DFT results

1. In5Sn2Bi5(20-1) surface (C2/m): r²SCAN+rVV10 surface energy γ 0.39 J/m^2
2. BaLaCuSe3 (Pnma): HSE calculated bandgap 1.97 eV